DFT results

formula  system  theory  remark  result
elementary step CCCH2CH2C(O)O* + * → CCCH2CHC(O)O* + H* on Ir(100)  -  rev-vdW-DF2  this method missed its lab check  energy barrier for the surface reaction from the adsorbed initial state 0.96 eV
reaction Hf(CH3)2(Cp)* → Hf(CH3)(Cp)* + CH3* on Hf/N-terminated HfN(100)  -  r2SCAN+rVV10//rev-vdW-DF2  the same calculation in rev-vdW-DF2 missed its lab check; the saddle has no imaginary mode on a rigid slab  energy barrier for the surface reaction from the adsorbed initial state 0.67 eV
elementary step Al(CH3CH(CH2)CH3)2Cl(ads) → Al(CH3CH(CH2)CH3)2(ads) + Cl(ads) on η2-CuAl(001) with Al/Cu termination, axes ordered b < c < a  -  rev-vdW-DF2  this method missed its lab check  energy barrier for the surface reaction from the adsorbed initial state 0.50 eV; transition-state level on the energy profile, with the gas-phase reactant as zero -1.46 eV
the reaction CH2C* → CHC* + H* on Ni/Si-terminated NiSi(010) (axes b < a < c)  -  RPBE//rev-vdW-DF2  -  energy barrier for the surface reaction from the adsorbed initial state 1.50 eV
cleavage of hydrogen from surface-bound CH3CCH3, with CH3CCH2 and H both staying adsorbed, on Ni2Al3(10-11) terminated by aluminum  -  r2SCAN+rVV10//rev-vdW-DF2  the same calculation in rev-vdW-DF2 missed its lab check  energy barrier for the surface reaction from the adsorbed initial state 1.10 eV
splitting of SiCl2CH2CHCH2* into CH2CHCH2* + SiCl2* on the mixed cobalt/silicon-terminated CoSi2(110) surface  -  r2SCAN+rVV10//rev-vdW-DF2  the same calculation in rev-vdW-DF2 missed its lab check  energy barrier for the surface reaction from the adsorbed initial state 1.13 eV
(CH3)3CNH2(ads) → CH3C(CH2)(CH3)NH2(ads) + H(ads) on Rh(111) with 1.3 nm⁻² of preadsorbed hexafluoroacetylacetonate  1.57 nm² cell, hfac: hexafluoroacetylacetonate  rev-vdW-DF2  this method missed its lab check on clean surfaces' barriers  energy barrier for the surface reaction from the adsorbed initial state 0.65 eV
the reaction Ni(dmap)2* → Ni(CH3N(CH3)CH2C(CH3)O)(dmap)* + H* on Al/Ni-terminated NiAl(110) precovered with 4.9 Al(CH3) per nm²  1.64 nm² cell, dmap: 1-dimethylamino-2-propoxide  r2SCAN+rVV10//rev-vdW-DF2  the same calculation in rev-vdW-DF2 missed its lab check on clean surfaces' barriers; the layer rearranges into a higher form than its reference, and a lower one may exist; an adsorbed state may be short-lived; the barrier may be too high, as the path starts above the reactants' lowest state  energy barrier for the surface reaction from the adsorbed initial state 1.16 eV
the reaction SiH4* → SiH3* + H* on Ru/Si-terminated CsCl-type RuSi(110) precovered with 14.4 Si per nm²  0.97 nm² cell  rev-vdW-DF2  this method missed its lab check on clean surfaces' barriers; the surface itself rearranges  energy barrier for the surface reaction from the adsorbed initial state 0.87 eV; transition-state energy relative to the separately adsorbed products 1.34 eV; transition-state level on the energy profile, with the gas-phase reactant as zero 0.65 eV
reaction Cu(hfac)(vtms)* → Cu(hfac)* + vtms* on Al-terminated θ-CuAl2(001) precovered with 21.9 Cu per nm²  1.83 nm² cell, hfac: hexafluoroacetylacetonate, vtms: vinyltrimethylsilane, SiC5H12  rev-vdW-DF2  this method missed its lab check on clean surfaces' barriers; the surface itself rearranges; the layer rearranges into a lower form than its reference; it may split as it lands; counts from the reactant's rearranged layer; the layer is metastable  energy barrier for the surface reaction from the adsorbed initial state 0.20 eV
the reaction Al(CH3)3* → Al(CH3)2* + CH3* on Al/Ru-terminated RuAl(110)  -  rev-vdW-DF2  this method missed its lab check; further bonds break past the saddle  energy barrier for the surface reaction from the adsorbed initial state 0.09 eV; transition-state level on the energy profile, with the gas-phase reactant as zero -1.76 eV
the reaction Al(CH3)(Cp)* → Al(Cp)* + CH3* on Al-terminated D023-ZrAl3(110)  -  rev-vdW-DF2  this method missed its lab check  energy barrier for the surface reaction from the adsorbed initial state 0.04 eV
decomposition of surface-bound MoOCl3 to surface-bound MoOCl2 and Cl on Mo(110) with 10.7 coadsorbed NH per nm²  cell cross-section 1.12 nm^2  optB88-vdW//rev-vdW-DF2  the same calculation in rev-vdW-DF2 missed its lab check on clean surfaces' barriers; the layer rearranges into a higher form than its reference, and a lower one may exist; it may split as it lands  energy barrier for the surface reaction from the adsorbed initial state 0.35 eV
decomposition of surface-bound CH3OH to surface-bound CH2OH and H on Ru(0001) with 5.9 coadsorbed CH3 per nm²  cell cross-section 1.02 nm^2  optB88-vdW//rev-vdW-DF2  the same calculation in rev-vdW-DF2 missed its lab check on clean surfaces' barriers  energy barrier for the surface reaction from the adsorbed initial state 0.80 eV; transition-state energy relative to the separately adsorbed products 1.03 eV; transition-state energy relative to that on the clean surface, both referenced to the gas phase 0.18 eV
elementary step CH2C(O)CCHCHC* + * → CHC(O)CCHCHC* + H* on Pt(111)  -  optB88-vdW//rev-vdW-DF2  the same calculation in rev-vdW-DF2 missed its lab check  energy barrier for the surface reaction from the adsorbed initial state 0.67 eV
the reaction Pt(CH3)3(Cp)* → Pt(CH3)2(Cp)* + CH3* on Si-terminated PtSi(011) (axes b < a < c) precovered with 3.8 CH3 per nm²  1.58 nm² cell  RPBE//rev-vdW-DF2  the saddle is mainly another motion than the bond's breaking; the reactant is unbound in this method, so this means little  energy barrier for the surface reaction from the adsorbed initial state 0.85 eV